DFT results

1. near-interfacial oxygen vacancy in the Si$_4$O$_5$N$_2$/Si(001) system, 4.7 Å into the amorphous Si4O5N2 from interface 1, total charge 0, reaction: among the atoms of Si-Si + a free H atom, a step that forms Si-H: hybrid DFT (HSE06) (remark: one path at one site in one model; the start was held apart, and is no minimum; not checked against measurements) energy of the initial state relative to the neutral site alone and a free H atom 0.06 eV
2. InGaZnO$_4$ in the amorphous phase, O atom (neighbours Ga at 1.87 Å (which has 3 O), In at 2.12 Å (6 O), In at 2.21 Å (6 O); 3.26 Å from the defect) at an O vacancy holding one H (charge 0; as H on metal; the missing O was bonded to 2 Ga and 1 Zn; nearest metals Zn at 1.8 Å, Ga at 1.9 Å, Ga at 1.9 Å, Zn at 3.2 Å and In at 3.3 Å): HSE06 on r2SCAN geometries (remark: a learned potential made the glass; it may ionize in a larger cell; this form is never the stable one in HSE06) l = 0 component of the spin population in the atom's PAW augmentation sphere 0.007 electrons, p component of the local spin magnetization in the PAW sphere 0.029 electrons
3. w-AlN with 16.7% Y on the cation sublattice, ordered as complete columns parallel to c, variable-cell relaxation to zero stress, Al$_{40}$Y$_8$N$_{48}$ supercell, single-domain state: hybrid DFT (HSE06) (remark: the same calculation in r2SCAN+rVV10 missed its lab check) d$_{33}$ 7.8 pm/V, d$_{31}$ -3.3 pm/V, d$_{15}$ -3.8 pm/V, d$_{33,f}$ with in-plane substrate clamping, along c 5.45 pm/V
4. reaction of adsorbed Ta(NH$_2$)F with adsorbed H to form adsorbed Ta(NH$_2$) and HF on the N-terminated (10$\bar{1}$1) surface of ε-TaN: harmonic transition-state theory on r2SCAN+rVV10//rev-vdW-DF2 (remark: the same calculation in rev-vdW-DF2 missed its lab check on barriers; freeing the products takes more than this barrier; a much lower path may exist; a reactant or product has no intact minimum) log10 of the forward rate constant in s⁻¹ at 200 °C, per site at unit coverages -24.2, log10 of the forward rate constant in s⁻¹ at 300 °C, per site at unit coverages -17.5, log10 of the forward rate constant in s⁻¹ at 400 °C, per site at unit coverages -12.8
5. NiAl (Pm-3m), free-standing 1.07 nm thick (111) film, 13 atomic layers, both faces Al-terminated, with 7.1 O atoms/nm² adsorbed in an ordered layer on the top face, 300 K, current along [1-21]: RPBE on rescaled r2SCAN geometries (remark: not checked against measurements) Sharvin conductance per unit width 6.78 G₀/nm, Sharvin conductance per unit area 0.480 ×10¹⁵ S/m², ballistic conductance per unit area relative to bulk 0.473, bulk-normalized conductivity (CRTA, same τ as bulk) 0.389, ballistic conductance normalized to the clean-film value in the same crystallographic direction 0.685
6. hydrogen interstitial near the heterointerface of an amorphous Al$_2$O$_3$ film on amorphous In$_3$GaZn$_2$O$_8$, distance to interface 1 = 2.8 Å, in a-In$_3$GaZn$_2$O$_8$, CN(O) = 1 at q = +1, CN(In) = 1 and CN(Zn) = 1 at q = -1: hybrid DFT (HSE06) (remark: one site in one model; one charge is only metastable; its depth differs with its charge; this method missed its lab check) trap energy E$_T$ − E$_V$ for the +1/0 transition, with respect to the a-In$_3$GaZn$_2$O$_8$ valence band 5.01 eV, E$_{CBM}$(a-In$_3$GaZn$_2$O$_8$) − ε(+1/0) -2.75 eV, trap energy E$_T$ − E$_V$ for the +1/0 transition, with respect to the a-Al$_2$O$_3$ valence band 4.86 eV, E$_{CBM}$(a-Al$_2$O$_3$) − ε(+1/0) 0.58 eV
7. aqueous conversion of [Al(OH)2(H2O)3]⁺ (trigonal bipyramidal, singlet) to [Al(OH)2(H2O)4]⁺ (octahedral, singlet), balancing H2O in the liquid state: r2SCAN-D4/SMD//B3LYP-D4 with no outer waters (remark: not checked against measurements) standard Gibbs free energy change at 25 °C 1.6 kJ/mol
8. amorphous In-Ga-Zn-O (In:Ga:Zn = 3:1:1), Zn atom (bonded to 4 O at 1.88 to 2.07 Å), defect-free quenched configuration #2: HSE06 on r2SCAN geometries (remark: such values missed their lab check; a learned potential made the glass) ⁶⁷Zn quadrupole coupling constant (C_Q) 23.6 MHz
9. intermediate complex in the ligand exchange Ta(CH$_3$)$_3$Cl$_2$ + BH$_3$ → TaH(CH$_3$)$_3$Cl + BH$_2$Cl in the gas phase, 2S+1 = 1, both reactant-side and product-side bonds present: PW6B95-D3(BJ)//ωB97X-D3(BJ) (remark: not checked against measurements) enthalpy relative to the separated reactants at 298 K -87.2 kJ/mol
10. a-HfO$_2$ between two TiN(001) contacts (5.2 extra O/nm²), O atom (bonded to 1 Ti at 1.90 Å and 2 Hf at 1.98 to 2.38 Å; 3.0 Å from the defect's centre; 2.3 Å into the amorphous HfO2 from the electrode's outer plane) at interstitial Cl (2.3 Å into the amorphous HfO2 from the electrode's outer plane) in a stack: LAK ΔSCF on r2SCAN geometries (remark: atoms' shifts narrowly missed their lab check; one small model of the interface; the stack has a lower, rebuilt form; includes a wider rearrangement of the stack; the shift's zero is unsure by a few tenths of an eV) O 1s binding energy shift with respect to the average in defect-free amorphous HfO$_2$ at 3–5.5 Å from the metal -0.35 eV
11. fluorine at the Σ11 (113)[1$\bar{1}$0] symmetric tilt boundary of body-centered cubic Mo, 1 solute atom per 0.99 nm²: DFT (r2SCAN) (remark: this method missed its lab check) minimum segregation energy over all sites, relative to a substitutional site in bulk Mo (negative if bound) -2.75 eV
12. substitutional germanium at the Zr site in the 180° polarization domain wall lying on (010) in Pca2_1 ZrO$_2$, tetragonal order reversed and polar layers in registry across the DW (local Pbca structure), defect charge 0, site (0, 0, 0) of the nonpolar reference cell, 1 defect/54 Å² of DW, DW propagation by O displacement across the cation plane: HSE06 on r2SCAN+rVV10 geometries (remark: not checked against measurements) barrier to the wall stepping through the defect in the more favorable direction 0.511 eV, E$_a$ for the wall step through the defect, harder direction 1.013 eV, overall energy barrier for the domain wall to pass the defect, easier direction 1.269 eV, E$_a$ for domain-wall motion past the defect (overall, hard direction) 1.269 eV, pristine-wall migration barrier for the same area of wall 0.768 eV
13. monoclinic P21/c HfO$_2$ co-doped with Lu (12.5%) and Nb (12.5%) on the cation sublattice, zero stress, one Hf$_{24}$Lu$_4$Nb$_4$O$_{64}$ special quasirandom structure (SQS): DFT-PBEsol ε$_r$^S (static, mean) 19.9, lowest principal low-frequency permittivity at constant strain, electronic plus ionic 16.0, second-largest principal static permittivity at constant strain 20.6, greatest principal value of the static relative permittivity tensor at zero strain change 23.0
14. beta-trisilicon tetranitride (P6$_3$/m), carbon–phosphorus complex (C$_{\mathrm{N}}$–P$_{\mathrm{Si}}$), S = 1/2 center of charge +1 and roughly Cs symmetry, on the N site coordinated by 3 Si at 1.73 Å on average: hybrid DFT (HSE06) integrated spin density summed over all C sites 0.71 electrons, integrated spin density summed over all N sites 0.24 electrons, integrated spin density summed over all P sites 0.03 electrons, integrated spin density summed over all Si sites 0.03 electrons
15. Ru(0001), with a quarter layer of O in hcp hollows (2×2), C atom (bonded to 3 H and N; C-N 1.42 Å; one of 2 alike) of intact adsorbed HfCp(NMe2)3, coverage 0.99 per nm²: PBEsol ΔSCF on r2SCAN+rVV10 geometries (remark: not checked against measurements) C 1s CLS (ref.: C bonded to 3 H and N in HfCp(NMe2)3 gas, WF of adsorbate-free surface added) -0.47 eV
16. P21/c Hf$_{0.5}$Zr$_{0.5}$O$_2$ co-doped with 6.25% Nb on the cation sublattice and 3.12% N on the anion sublattice, zero stress, one Hf$_{15}$Zr$_{15}$Nb$_2$O$_{62}$N$_2$ special quasirandom structure (SQS): r2SCAN+rVV10 ECN of Nb 6.3, mean bond distance of Nb to its bonded neighbours 2.057 Å, ECN of Hf 6.7, mean bond distance of Hf to its bonded neighbours 2.128 Å, ECN of Zr 6.7, mean bond distance of Zr to its bonded neighbours 2.140 Å
17. the reaction W(CH2)(CH3)5* → W(CH3)5* + CH2* on Si-terminated tetragonal WSi2(112): rev-vdW-DF2 (remark: this method missed its lab check; the surface itself rearranges; the barrier may be far too high, as the path may not begin at the reactant's lowest pose; no saddle, as the path falls straight to the products) E$_{max}$(proposed path) − E(adsorbed reactant) 0.32 eV
18. the gas-phase dissociation InMe2(NCO)⁻ → InMe(NCO)⁻ + CH3: ωB97M-V//ωB97X-D3(BJ) (remark: not checked against measurements) reaction energy for dissociation at 0 K 1.44 eV
19. fcc Al(111) with one adsorbed Cl atom per cell, 111 Å² surface cell: LAK + Boltzmann transport (remark: the same calculation in r2SCAN missed its lab check) drift-momentum loss fraction 1 − p on electron scattering (specular = 0) 0.499, resistivity size-effect coefficient per surface, Δρ × t, thick-film limit 4.82 μΩ cm nm, non-specular (diffuse) scattering cross section per defect 2.4 Å², added resistivity × thickness versus the clean surface, scaled to one defect per nm² 0.23 μΩ cm nm
20. platinum (Fm$\bar{3}$m), unsupported 0.69-nm-thick nanosheet with (110) faces, made, thickness 5 ML, temperature 300 K, current direction [1$\bar{1}$0], resolved by atomic-sphere weights: DFT-PBEsol proportion of the total ballistic conductance G$_{bal}$ in atomic plane 1, counting from the top 20.6 %, proportion of the total ballistic conductance G$_{bal}$ in atomic plane 2, counting from the top 20.6 %, proportion of the total ballistic conductance G$_{bal}$ in atomic plane 3, counting from the top 17.6 %
21. Si2=N• dangling bond near the Si$_3$N$_4$/polar GaN interfaces, 1.8 Å into the amorphous Si3N4 from interface 2, the N face, (000-1), of GaN against Si3N4, total charge 0, reaction: among the atoms of N• + H2, a step that breaks N-H and N-H and forms N-H: LC-ωPBE (remark: one path at one site in one model; an end point may not be fully relaxed; not checked against measurements) ΔE of reaction, isolated reactants to isolated products -0.34 eV
22. Pca2₁ Hf$_{0.5}$Zr$_{0.5}$O$_2$ with 3.12% Mg on cation sites, compensated by vacancies on 1.56% of O sites, lattice-matched to the polar phase's (001) plane under -3% biaxial strain, own minimum-energy orientation, cation disorder from a single Zr$_{16}$Hf$_{15}$MgO$_{63}$ SQS: DFT (LDA) (remark: not checked against measurements) pseudocubic lattice parameter, shortest axis 4.846 Å, median of the three pseudocubic lattice parameters 5.032 Å, length of the longest pseudocubic cell edge 5.252 Å
23. rocksalt magnesium monoxide, fluorine–vacancy complex (F$_{\mathrm{O}}$–V$_{\mathrm{O}}$), minimum-energy geometry along the jump path: DFT-PBEsol (remark: a rival form or path lies close; not checked against measurements) defect relaxation volume in charge state +1 at E$_F$ = E$_{VBM}$ 4.9 Å^3, relaxation volume in charge state +1 with the Fermi level at the conduction band minimum 14.6 Å^3
24. amorphous In-Ga-Zn-O (In:Ga:Zn = 2:1:3), O atom (bonded to 1 In and 3 Zn; 2.93 Å from the defect) at interstitial H (charge -1; as H on metal; nearest metals Zn at 1.7 Å, In at 2.0 Å, Zn at 3.0 Å, In at 3.0 Å and Zn at 3.5 Å): HSE06 on r2SCAN geometries (remark: such values missed their lab check; a learned potential made the glass; usually not the lowest form at this charge; the sign means little, as η is near 1) ¹⁷O C_Q -2.80 MHz